DFT results

HISS run on zinc-blende SiGe (space group F-43m), S on Si's site, an ordered alloy, net spin 0 μB at charge +2 and 1 μB at charge +1 (remark: such values missed their lab check) finished: relaxation energy in charge state +2, from the equilibrium geometry of charge state +1 = 0.03 eV, Huang-Rhys parameter for charge state +2, from the relaxed geometry of charge state +1 = 1.2, effective phonon energy ħΩ in charge state +2, along the +2/+1 configuration coordinate = 28 meV, relaxation energy in charge state +1, from the equilibrium geometry of charge state +2 = 0.03 eV, Huang-Rhys parameter for charge state +1, from the relaxed geometry of charge state +2 = 1.2, effective phonon energy ħΩ in charge state +1, along the +2/+1 configuration coordinate = 28 meV